{"formula": "InPa2Se6", "sg": "C2/m", "xc": "r2SCAN+rVV10", "electron occupation of the 4p subshell per selenium atom": 4.3, "centre of gravity of the occupied Se 4p states with respect to the Fermi energy [eV]": -3.08}
{"formula": "Hf6MnCo5", "sg": "Cmmm", "xc": "DFT-r2SCAN", "μ0M [T]": 0.26, "spin polarization of the density of states at the Fermi level [%]": 72}
{"formula": "Sr3Ag4Sn4", "sg": "Immm", "xc": "DFT-r2SCAN", "interband ε2 at 3 eV": 9.2, "interband ε2 at 5 eV": 5.6}
{"formula": "NbCoRuSn", "sg": "F-43m", "xc": "DFT-r2SCAN", "valence band effective density of states Nv at 300 K [cm⁻³]": 4.1e+20, "separation of the two highest valence bands in the VBM spin channel [eV]": 0.00, "separation of the valence-band edges of the two spin channels [eV]": 0.14}
{"formula": "Cs2PaUS6", "sg": "Fm-3m", "xc": "DFT-HSE06", "theoretical bandgap [eV]": 1.60}
{"formula": "Y4GeSb2Te", "sg": "P2/m", "xc": "r2SCAN+rVV10", "average interband contribution to Im(ε) in the 800–2500 nm range": 12}
{"formula": "Ru2VIn", "sg": "P4/mmm", "xc": "DFT-r2SCAN", "stiffness coefficient c11 [GPa]": 342, "stiffness coefficient c12 [GPa]": 174, "stiffness coefficient c13 [GPa]": 168, "stiffness coefficient c33 [GPa]": 268, "stiffness coefficient c44 [GPa]": 106, "stiffness coefficient c66 [GPa]": 110}
{"formula": "YIrGa5", "sg": "P4/mmm", "xc": "DFT-r2SCAN", "interband ε2 at 0.5 eV": 43, "interband ε2 at 0.75 eV": 37, "interband ε2 at 1 eV": 33, "interband ε2 at 1.25 eV": 26, "interband ε2 at 1.5 eV": 22, "interband ε2 at 2 eV": 22}